Simulation summary

Task: estimate the MS0 result for ordered Hf₀.₅Zr₀.₂₅Ti₀.₂₅O₂ [No. 111].
Answer: theoretical widest gap near the Fermi level 4.006 eV and theoretical gap between filled and empty levels 4.006 eV

Task: estimate the optB88-vdW result for Cl substituting for O (site 3 of 3) in CuInO3 [R3m] (1 in 21).
Answer: density of states within about 0.4 eV of the Fermi level 0.440 states/eV per atom

Task: estimate the r2SCAN+rVV10 result for the (100) Mg₄NiO₅ surface [No. 12] (12.8 Å thin film) (remark: doubtful: it includes the strain energy of another functional's geometry).
Answer: surface energy 3.63 J/m²

Q: What does hybrid DFT (HSE06) give for the (001) MgSi₂O₅ surface [No. 63] (9.6 Å thin film)?
A: The mean distance to the nearest neighbour is 1.681 Å, the distance between the film's outermost nuclei is 8.761 Å and the shortest distance between two atoms is 1.548 Å.

Q: What does DFT (LDA) give for a neutral Ga-on-Ag antisite defect (Ga_Ag) in BaAgGa₃ [No. 107] (25-atom simulation cell, with respect to the elemental phases) (remark: doubtful: it includes the strain energy of another functional's geometry)?
A: The defect formation energy is -0.45 eV.

Task: estimate the hybrid DFT (HSE06) result for the (110) surface of HfZr5Ru4 [P4/mmm] (4.6 Å film) (remark: doubtful).
Answer: density of states within about 0.2 eV of the Fermi level 0.669 states/eV per atom

Task: estimate the rev-vdW-DF2 result for ordered In₀.₁₂₅Ga₀.₈₇₅Se₀.₆₂₅S₀.₃₇₅ [No. 1].
Answer: theoretical widest gap near the Fermi level 0.827 eV and theoretical gap between filled and empty levels 0.827 eV

Q: What does DFT (r2SCAN) give for Sr₂Ag [No. 62]?
A: The lattice constant a is 9.058 Å, the lattice constant b is 4.409 Å, the lattice constant c is 11.54 Å, the density is 4.079 g/cm³, the mean distance to the nearest neighbour is 3.322 Å and the shortest distance between two atoms is 3.305 Å.

Q: What does optB88-vdW give for a neutral Ga vacancy defect (Vac_Ga) (site 3 of 3) in Ga₃Al₃P₄As₂ [No. 8] (calculated in a cell of 36 atoms)?
A: The theoretical widest gap near the Fermi level is 1.048 eV and the theoretical gap between filled and empty levels is 0.000 eV.

Q: What does DFT (PBEsol) give for a neutral Ge vacancy in ScRu2Ge2 [I4/mmm] (25-atom cell)?
A: The density of states within about 0.4 eV of the Fermi level is 0.630 states/eV per atom.

Q: What does hybrid DFT (HSE06) give for a neutral Pd vacancy defect (Vac_Pd) in Sr₂Pd₃Ge [No. 166] (calculated in a cell of 24 atoms)?
A: The density of states within about 0.4 eV of the Fermi level is 0.295 states/eV per atom.

Q: What does DFT (r2SCAN) give for Se incorporated on the S sublattice (Se_S) (site 1 of 3) in enargite-type Cu₃PS₄ (1-in-16 replacement)?
A: The substitution energy is 0.48 eV.

Q: What does DFT (LDA) give for a neutral Au vacancy defect (Vac_Au) in CaAuAs [No. 186] (24-atom simulation cell, with respect to the elemental phases) (remark: doubtful: it includes the strain energy of another functional's geometry)?
A: The defect formation energy is 0.91 eV.

Task: estimate the hybrid DFT (HSE06) result for a neutral La vacancy defect (Vac_La) in La₂Cu₂Ga [No. 12] (calculated in a cell of 35 atoms).
Answer: density of states within about 0.4 eV of the Fermi level 0.589 states/eV per atom

Q: What does DFT (r2SCAN) give for Sn incorporated on the Ge sublattice (Sn_Ge) in Sr₂Rh₅Ge₄ [No. 69] (1-in-12 replacement)?
A: The lattice constant a is 5.804 Å, the lattice constant b is 10.11 Å, the lattice constant c is 14.35 Å, the mean distance from the doped site to its 5 nearest neighbours is 2.635 Å and the change in volume per atom is 1.241 %.

Q: What does DFT (r2SCAN) give for the (11-20) Sc₃Sb₂S surface [No. 164] (3.9 Å thin film)?
A: The density of states within about 0.2 eV of the Fermi level is 0.535 states/eV per atom.

Q: What does HSE06+D3 give for a 2D slab of MgI₂ [No. 166] (2-layer stack)?
A: The ionization potential is 7.07 eV.

Q: What does SCAN+rVV10 give for a neutral As vacancy defect (Vac_As) (next to 3 Al and 1 Ga) in ordered Ga₁.₅Al₁.₅N₂As [No. 156] (calculated in a cell of 36 atoms)?
A: The density of states within about 0.4 eV of the Fermi level is 0.099 states/eV per atom.

Task: estimate the DFT (r2SCAN) result for the (001) Ba₄In₂O surface [No. 141] (15.2 Å thin film).
Answer: mean distance to the nearest neighbour 2.964 Å, distance between the film's outermost nuclei 13.31 Å and shortest distance between two atoms 2.673 Å

Task: estimate the hybrid DFT (HSE06) result for the (100) surface of Pt5NiGeSi2 [I-4m2] (5.8 Å film) (remark: doubtful: the cell's symmetry or starting geometry may have kept it from a lower structure).
Answer: work function 4.96 eV

Q: What does hybrid DFT (HSE06) give for Si incorporated on the Al sublattice (Si_Al) in ordered Ga₀.₇₅Al₀.₂₅P₀.₂₅As₀.₇₅ [No. 25] (1-in-4 replacement)?
A: The substitution energy is 2.38 eV.

Q: What does EAM (force field) give for Ti₅WCo₄ [No. 123]?
A: The volume is 14.8 Å³ per atom.

Task: estimate the r2SCAN+SOC result for the (010) ordered Cd₀.₂Hg₀.₄Zn₀.₄Te surface [No. 160] (8.9 Å thin film) (remark: doubtful: it includes the strain energy of another functional's geometry).
Answer: surface energy 0.20 J/m²

Task: estimate the DFT (PBEsol) result for the (001) surface of CdSe [P42/mnm] (4.3 Å film).
Answer: surface energy 0.32 J/m²